Computed values

Q: What does r²SCANh give for monoclinic B2Cl3I3 [Pm] (at 3 GPa)?
A: The computed band gap is 3.6 eV.